Computed values

[DD-RSH-CAM] ordered In0.25Ga0.75As (No. 215), silicon replacing gallium (remark: further charges may be stable): transition level above valence band (+1/0) = 1.14 eV, transition level below conduction band (+1/0) = 0.00 eV
[r²SCAN] Dy2O2(CN2) (No. 164), (10-10) slab, outermost layer half a plane of CN2, subsurface DyO (remark: 4f levels left out): filled surface states above valence top = 0.53 eV, empty surface states below conduction bottom = 0.67 eV, tensile surface stress averaged over directions = -0.1 N/m
[r²SCAN] Ca4Ir0.5Pt0.5O6 (No. 167), chemically disordered alloy: energy of formation = -2.6 eV per atom
[r²SCAN+rVV10] PbTe0.114Se0.886 (No. 225), chemically disordered alloy: volume = 30 Å³ per atom
[r²SCAN] RbGd2CuS4 (Cmcm), (001) surface, ending in half a plane of RbCuS over S: filled surface states above valence top = 0.48 eV, tensile surface stress averaged over directions = 0.3 N/m
[r²SCAN with HSE06 band edges] LaCuOSe (P4/nmm), Se vacancy, in the growth that favours it most (remark: further charges may be stable): formation energy with Fermi level at valence band top (charge +2) = 1.15 eV, formation energy with Fermi level at valence band top (charge 0) = 2.06 eV, formation energy with Fermi level at valence band top (charge -1) = 4.24 eV, formation energy with Fermi level at valence band top (charge -2) = 6.42 eV
[r²SCAN+rVV10] Cs9GaO4(110) slab (No. 140), outermost layer 2 Cs, subsurface Cs: work function = 2.0 eV
[HSE] CuGePS (No. 160), dysprosium replacing copper (remark: further charges may be stable; 4f levels left out): transition level above valence band (+2/+1) = 0.54 eV, transition level below conduction band (+2/+1) = 0.10 eV, transition level above valence band (+1/0) = 0.62 eV, transition level below conduction band (+1/0) = 0.03 eV